At the HSE06 level, the H–Nb complex (H_{i}–Nb_{Mo}) in 2H-moly disulfide (P6_3/mmc) (remark: at or just beyond a band edge in HSE06) shows a transition level above valence band (0/-1) of 1.39 eV and a transition level below conduction band (0/-1) of -0.06 eV.